hydrogenated amorphous silicon carbonitride (a-SiCN:H, 39 at.% H, Si36N22C28H54 cell), reaction Si-C + HF → Si-F + H-C of one molecule with one Si-C bond, for one 1.87 Å bond chosen for a low-energy transition state, attacked Si bonded to 4 C, leaving C bonded to 1 H and 3 Si at 85°, 104° and 123° to that bond by PBE0-D3(BJ) on r2SCAN+rVV10 geometries (remark: the same calculation in r2SCAN+rVV10 missed its lab check on reaction energies; the glass is a bond-switching model) -> net reaction energy E_rxn (reference: molecule in vacuum and empty glass matrix, negative values favorable) -1.44 eV
bare TiN(100), reaction [C5H4N]* + Ru(chd)(CO)3 → [C5H4N]Ru(chd)(CO)2* + CO (Ru(chd)(CO)3 = tricarbonyl(1,3-cyclohexadiene)ruthenium) at a full inhibitor layer of pyridine (bound by pyridine → C5H4N* + ½ H2; 4.5 per nm²), less one molecule per cell,, 1.78 nm² cell by optB88-vdW//r2SCAN+rVV10 (remark: not checked against measurements; a spectator ligand has slipped on or left its metal; other bonds change too) -> adsorbed-product state energy with respect to the isolated reactants 0.53 eV, reaction energy between isolated reactants and isolated products 0.74 eV
bare Mo(110), reaction MoCl5 → MoCl4* + Cl* at a full inhibitor layer of 2,2,6,6-tetramethyl-3,5-heptanedione (enol) (bound by Hthd → C11H19O2* + ½ H2; 1.3 per nm²), less one molecule per cell,, 1.54 nm² cell by optB88-vdW//r2SCAN+rVV10 (remark: not checked against measurements; its electronic state is in doubt) -> adsorbed-product state energy with respect to the isolated reactants -7.17 eV
Si0.5Ge0.5(100)-(2×1) surface, each dimer atom capped by one Cl, etch step (*Ge)2GeCl2 + H(g) → (*Ge)GeHCl2 + *Ge• (H• breaking the Ge-Ge back bond; once the site has reacted with 1 Cl2), at a site where one Ge atom starts bonded to Cl at 2.14, Cl at 2.25, Ge at 2.43, Ge at 2.53 Å, 1.22 nm² cell by HSE06-D3(BJ)//r2SCAN+rVV10 with a ωB97M-V cluster correction (remark: not checked against measurements; includes the strain of a crowded layer; one random arrangement of the alloy) -> reaction energy ΔE_r from the isolated reactants to the product -2.26 eV
the reaction (CH3)2NNH2* → N(CH3)2* + NH2* on W(110) by optB88-vdW//rev-vdW-DF2 (remark: not checked against measurements) -> surface reaction energy ΔE, each adsorbate in its own cell -2.40 eV
NH2(a) → NH(a) + H(a) on RhAl(110)-Al/Rh by RPBE//rev-vdW-DF2 (remark: not checked against measurements) -> surface reaction energy ΔE, each adsorbate in its own cell -0.10 eV
the reaction Rh(cod)(Cp)* + O* → Rh(cyclo[CCH2CH2CHCHCH2CH2CH])(Cp)* + OH* on Rh(211), cod: 1,5-cyclooctadiene by r2SCAN+rVV10//rev-vdW-DF2 (remark: this method puts whole depositions too far uphill; the slab's lower magnetic state isn't used) -> surface reaction energy ΔE, each adsorbate in its own cell -1.82 eV
the reaction CF* → C* + F* on Ru(0001) by rev-vdW-DF2 (remark: not checked against measurements) -> surface reaction energy ΔE, each adsorbate in its own cell -0.33 eV